First-principles data

- missing O atom near the interface of amorphous ZrO$_{2}$ with amorphous Al$_{2}$O$_{3}$, at a depth of 0.1 Å in amorphous Al$_{2}$O$_{3}$ from interface 1: HSE (remark: one site in one model; one charge is only metastable; the glass itself may hold the carrier; this method missed its lab check) -1/-2 trap level above the valence band edge of amorphous ZrO$_{2}$ 5.20 eV
- missing O atom with H added, near the boundary of amorphous ZrO$_{2}$ on amorphous SiO$_{2}$, at a depth of 0.3 Å in amorphous ZrO$_{2}$ from interface 1: HISS (remark: one site in one model; a metastable level in HSE06; the glass itself may hold the carrier; the passivant doesn't stay bonded at the defect; includes a wider rearrangement of the stack; the same calculation in HSE06 missed its lab check) +3/+2 trap level above the valence band edge of amorphous ZrO$_{2}$ 5.22 eV